First-principles data

Crystal, Space group, Theory, Result
orthorhombic MnCu5, Cmmm, r2SCAN, width of hyperbolic range 0.00 eV; mean interband ε2 from 800 to 2500 nm 17
Sc3AuAl2, P4/mmm, r2SCAN, "electrons per atom (filled shells, Sc 3d) 1.9; band centre from the Fermi level (filled shells, Sc 3d) -2.14 eV; electrons per atom (filled shells, Au 5d) 9.6; band centre from the Fermi level (filled shells, Au 5d) -5.36 eV; electrons per atom (filled shells, Al 3p) 2.5; band centre from the Fermi level (filled shells, Al 3p) -2.76 eV"
CsKCd2P2, P-3m1, r2SCAN+rVV10, energy above hull 21 meV/atom; cohesive energy 2.37 eV/atom; density 4.30 g/cm³
cubic NaCeIrH6, F-43m, r2SCAN, mean Bader charge (Na) 0.85 e; mean Bader charge (Ce) 1.75 e; mean Bader charge (Ir) -0.16 e; mean Bader charge (H) -0.41 e
triclinic C6H12CaO14P2, P-1, r2SCAN+rVV10, field gradient Vzz (Ca) 3.30 ×10²¹ V/m²; field gradient's asymmetry (Ca) 0.64; quadrupole coupling size (Ca) 3.25 MHz; highest NQR line (Ca) 0.667 MHz; field gradient Vzz (P) -5.91 ×10²¹ V/m²; field gradient's asymmetry (P) 0.85
monoclinic Cs2CeAg2Se4, C2/m, HSE06, calculated least direct gap 1.45 eV; calculated band gap with spin-orbit coupling 1.07 eV; calculated least direct gap with spin-orbit coupling 1.33 eV
monoclinic Cs2SnSeS2, C2/m, r2SCAN+rVV10, "electrons per atom (filled shells, Cs 5p) 6.0; band centre from the valence band top (filled shells, Cs 5p) -7.50 eV; electrons per atom (filled shells, Sn 5s) 1.2; band centre from the valence band top (filled shells, Sn 5s) -7.75 eV; electrons per atom (filled shells, Sn 5p) 2.0; electrons per atom (filled shells, Se 4p) 4.9"
rhombohedral Bi5Ga3Cl12, R-3c, r2SCAN with spin–orbit coupling, r2SCAN gap with the coupling 1.65 eV
orthorhombic CsTeF5 (caesium pentafluorotellurate(IV)), Pnma, r2SCAN, mean Bader basin volume (Cs) 36.2 Å³; mean Bader basin volume (Te) 15.9 Å³; mean Bader basin volume (F) 16.4 Å³
Sc6PtAs2Se3, C2/m, r2SCAN, plasma frequency 2.53 eV; rms Fermi velocity 3.17 ×10⁵ m/s; resistivity times mean free path 26.2 ×10⁻¹⁶ Ω m²; lowest plasma frequency 1.88 eV; highest plasma frequency 2.83 eV; resistivity times mean free path along best axis 21.8 ×10⁻¹⁶ Ω m²
tetragonal Ca2PdAl7, P-4m2, r2SCAN, volume 20.2 Å³ per atom
SrRuO4F, C2/m, r2SCAN, mean Bader basin volume (Sr) 17.2 Å³; mean Bader basin volume (Ru) 11.2 Å³; mean Bader basin volume (O) 17.6 Å³; mean Bader basin volume (F) 16.3 Å³
monoclinic Ta2Cr4Ge3C3, C2/c, r2SCAN, states at the Fermi level 0.55 per eV per atom
Mg2GaAl, C2/m, r2SCAN, colour CIELAB (L*) 91; colour CIELAB (a*) 0.00; colour CIELAB (b*) -3; colour CIELAB (C*) 3
tetragonal Sc2IrPt, P4/mmm, r2SCAN, colour CIELAB (L*) 76; colour CIELAB (a*) 4; colour CIELAB (b*) 28; colour CIELAB (C*) 28
trigonal KSnVCl6, P312, r2SCAN+U+rVV10, effective density of valence states at 300 K 6.2e+19 per cm³; distance to the next valence band of its spin 0.76 eV; distance to the valence top of the other spin 0.51 eV
orthorhombic Rb2ZrAs2, Ibam, r2SCAN+rVV10, mean Bader charge (Rb) 0.77 e; mean Bader charge (Zr) 1.69 e; mean Bader charge (As) -1.61 e
YBiS, P4/nmm, r2SCAN+rVV10, "band centre from the Fermi level (filled shells, S 3p) -3.58 eV"
rhombohedral Y2Ru3Cu, R-3m, r2SCAN, log moment slope with log volume 6.20; hydrostatic bulk modulus 146 GPa
cubic Tl2ZnMnF6, Fm-3m, r2SCAN+U, field gradient's asymmetry (Mn) 0.00; quadrupole coupling size (Mn) 0.089 MHz; highest NQR line (Mn) 0.027 MHz; field gradient Vzz (F) 7.54 ×10²¹ V/m²; field gradient's asymmetry (F) 0.00
orthorhombic TlPb2IrO8, Cmmm, HSE06, sizes of the largest moments within atomic spheres (Ir) 0.89 μB; sizes of the largest moments within atomic spheres (O) 0.11 μB
tetragonal Ca2PbSnTe4, P4/mmm, r2SCAN, r2SCAN gap without the coupling 0.63 eV
monoclinic C5H6BrNO4S, P21/c, r2SCAN+rVV10, electron density of states mass 9.1 m_e; effective density of conduction states at 300 K 6.9e+20 per cm³; distance to the next conduction band 0.00 eV; hole mass 12 m_e; hole density of states mass 9.8 m_e; effective density of valence states at 300 K 7.7e+20 per cm³
tetragonal MnNiAl2, P4/mmm, r2SCAN, states at the Fermi level 0.46 per eV per atom